Computed values

Calculations on U3Co2Si7 (Cmmm) with r²SCAN yield an EFG tensor eigenvalue V<sub>zz</sub> for Co of 0.91 ×10²¹ V/m², an asymmetry parameter of the electric field gradient at Co of 0.65, a magnitude of e²qQ/h at the Co site of 9.29 MHz and a highest Co NQR frequency of 1.90 MHz.

Calculations on K<sub>2</sub>CeSc<sub>2</sub>S<sub>6</sub> (C2/m) with r2SCAN+rVV10 yield an average volume per atom of 25.8 Å³ per atom.

With r²SCAN, we obtain for Zr4AgN2 (Cmcm) an average interband ε₂ between 800 and 2500 nm of 35.

With r²SCAN, we obtain for Sc6Ge2Se3S (C2/m) a reflectance (λ = 450 nm) of 33 %, a reflectance (λ = 550 nm) of 39 %, a reflectance (λ = 633 nm) of 41 % and a reflectance (λ = 650 nm) of 41 %.